DFT results

GGA-PBEsol run on hydroxylated (111) surface of bixbyite In2O3 with a bridging OH density of 3.4 nm⁻², band of the Si-O stretch of O bonded to two In and Si (one mode per cell) at the reacting site after the step O-H* + SiMe3(NMe2) → O-SiMe3* + HNMe2, A_cell = 1.8 nm² (remark: not checked against measurements; the product may have lower forms) finished: out-of-plane IR intensity per cell = 180 km/mol
HSE06-D3(BJ) run on α-cristobalite SiO2(101) surface with 4.9 single silanol groups per nm², band of the Si-O stretch of OH bonded to Si (mixed with the motion of the slab's own bonds; bend of OH bonded to Si; the higher in wavenumber of 2 such; one mode per cell), A_cell = 1.6 nm² (remark: not checked against measurements) finished: out-of-plane IR intensity per cell = 240 km/mol
r²SCAN+rVV10 run on (0001)-oriented β-Si3N4 with 6.0 NH2 and 6.0 NH surface species per nm², band of the bend of NH bonded to Hf and Si (one mode per cell) at the reacting site after the step N-H* + HfCp(NMe2)3 → N-Hf(C5H5)(NMe2)2* + HNMe2, A_cell = 1.5 nm² (remark: not checked against measurements; the product may have lower forms) finished: out-of-plane IR intensity per cell = 72 km/mol
GGA-PBEsol run on otherwise H-covered Si(110), band of the Si-H stretch of SiH bonded to Ge and two Si (one mode per cell) at the reacting site before the step Si2H6(g) → Si2H5* + H* (at two bonded surface atoms (bare Ge and bare Ge)), 1.3 nm² cell (remark: not checked against measurements; rough, from few k-points) finished: in-plane IR intensity per cell (x + y) = 60 km/mol
GGA-PBEsol run on hydroxylated α-Al2O3(0001), with 15.3 bridging OH per nm², band of the Al-O stretch of OH bonded to two Al (mixed with the bend of OH bonded to two Al; 2 modes per cell) at the reacting site after the step O-H* + O-MoF5* → (O)2MoF4* + HF (earlier: MoF6 binds at O-H and loses F as HF), 1.4 nm² cell (remark: not checked against measurements; the product may have lower forms; less sure, as it couples to atoms that were held; rough, from few k-points) finished: in-plane IR intensity per cell (x + y) = 210 km/mol
rev-vdW-DF2 run on bare m-HfO2(-111), band of the antisymmetric deformation of CH3 bonded to Si (6 modes per cell) at the reacting site after the step SiMe3(NMe2) → SiMe3* + NMe2*, A_cell = 1.3 nm² (remark: not checked against measurements; the product may have lower forms) finished: out-of-plane IR intensity per cell = 3.3 km/mol
GGA-PBEsol run on hydrogen-terminated diamond (111) surface with one H on each surface C, band of the antisymmetric Mo-O stretch of O bonded to Mo (one mode per cell) at the reacting site after the step C-H* + MoO2Cl2 → C-MoO2Cl* + HCl, A_cell = 0.9 nm² (remark: not checked against measurements; the product may have lower forms) finished: out-of-plane IR intensity per cell = 0.0 km/mol
r²SCAN+rVV10 run on Ru(0001) (clean), band of the symmetric Ru-N stretch of NH bonded to N and two Ru (mixed with the skeletal bend at NH bonded to N and two Ru; skeletal bend at Ru bonded to N and 9 Ru; one mode per cell) at the reacting site after the step N2H4 → NHNH2* + H* (N2H4 dissociates at a bond to H), A_cell = 1.0 nm² (remark: not checked against measurements; the product may have lower forms) finished: out-of-plane IR intensity per cell = 0.6 km/mol
r²SCAN+rVV10 run on AlN(10-10) with all Al on-top sites singly occupied by NH2 and all N on-top sites by H, band of the scissor of NH2 bonded to Al (3 modes per cell) at the reacting site before the step N-H* + Hf(NEtMe)4 → N-Hf(NEtMe)3* + HNEtMe, A_cell = 0.9 nm² (remark: not checked against measurements) finished: out-of-plane IR intensity per cell = 56 km/mol
GGA-PBEsol run on bare Cu(111), band of the umbrella of CH3 bonded to C (one mode per cell) at the reacting site after the step EtSH → SEt* + H* (EtSH dissociates at a bond to H), 0.9 nm² cell (remark: not checked against measurements; the product may have lower forms) finished: out-of-plane IR intensity per cell = 0.1 km/mol
GGA-PBEsol run on hydroxylated MgO(111), with 13.1 bridging OH per nm², band of the rock of CH3 bonded to Si (mixed with the antisymmetric Si-C stretch of CH3 bonded to Si; the 3rd highest in wavenumber of 3 such; 2 modes per cell) at the reacting site after the step O-H* + SiMe3(NMe2) → O-SiMe3* + HNMe2, A_cell = 0.9 nm² (remark: not checked against measurements; the product may have lower forms; rough, from few k-points) finished: in-plane IR intensity per cell (x + y) = 17 km/mol
rev-vdW-DF2 run on (0001) face of 4H-SiC with each surface silicon capped by a single hydrogen atom, band of the bend of SiH bonded to three C (6 modes per cell) at the reacting site after the step Si-H* + SiMe3(NMe2) → Si-SiMe3* + HNMe2, A_cell = 1.0 nm² (remark: not checked against measurements; the product may have lower forms; less sure, as it couples to atoms that were held) finished: out-of-plane IR intensity per cell = 0.1 km/mol
GGA-PBEsol run on Ge(100)-(2×1) with 0.5 ML OH and 0.5 ML H (one of each on every dimer, OH all on one side of the row), band of the torsion of OH bonded to Ge (the higher in wavenumber of 2 such; one mode per cell) at the reacting site after the step O-H* + SiMe3(NMe2) → O-SiMe3* + HNMe2, A_cell = 1.3 nm² (remark: not checked against measurements; the product may have lower forms) finished: out-of-plane IR intensity per cell = 0.7 km/mol